HSE06@PBE run on Sn2GeSiO8 (C2), +1.5% biaxial strain in the (100) plane finished: calculated energy band gap = 4.43 eV